First-principles data

the study of adsorption in HSE06 (starting from r2SCAN's structures) gives RhAlF<sub>6</sub> (011) (P2<sub>1</sub>/c) a CO adsorption energy (HSE06) of -2.29 eV.
the study of adsorption in HSE06 (starting from r2SCAN's structures) gives TcNi<sub>4</sub>Mg<sub>14</sub>LiO<sub>20</sub> (001) (P2<sub>1</sub>/m) a CO adsorption energy (HSE06) of -1.19 eV, a H<sub>2</sub>O adsorption energy (HSE06) of -0.55 eV and an E<sub>ads</sub>(CO) − E<sub>ads</sub>(H<sub>2</sub>O) (HSE06) of -0.64 eV.
the study of adsorption in HSE06 (starting from r2SCAN's structures) gives AlZn<sub>2</sub>AgS<sub>4</sub> (101) (I-42m) (slab: large) a CO adsorption energy (HSE06) of -0.45 eV.
the study of adsorption in HSE06 (starting from r2SCAN's structures) gives InBa<sub>3</sub>As<sub>3</sub> (100) (Pnma) a CO adsorption energy (HSE06) of -0.33 eV.
the study of adsorption in HSE06 (starting from r2SCAN+rVV10's structures) predicts that the (110) surface of ScSbSe3 (Fdd2) (slab: large) has a CO adsorption energy (HSE06) of -0.44 eV.
the study of adsorption in HSE06 (starting from r2SCAN+rVV10's structures) predicts that the (100) surface of HgAl2S4 (I-4) (slab: large) has a CO adsorption energy (HSE06) of -0.60 eV.
the study of adsorption in HSE06 (starting from r2SCAN's structures) predicts that Al<sub>7</sub>Ru<sub>8</sub>Ta<sub>2</sub>Ge (001) (Amm2) (remark: on one of two sides that nearly tie) has a CO adsorption energy (HSE06) of -0.67 eV and a HSE06 adsorption energy difference E<sub>ads</sub>(H) − E<sub>ads</sub>(CO) of 0.11 eV.
the study of adsorption in HSE06 (starting from r2SCAN's structures) predicts that Zr<sub>4</sub>CsO<sub>3</sub>N<sub>3</sub> (001) (P2<sub>1</sub>/m) has a CO adsorption energy (HSE06) of -0.09 eV.